Simulation summary

Compound	Space group	Theory	Remark	Mixing energy relative to Sr₂MgSb₂ and Sr₂MgAs₂ in the Cmc21 structure [meV/atom]
ordered Sr₂MgSb₁.₅As₀.₅	Cm	LDA	doubtful: it includes the strain energy of another functional's geometry	3.615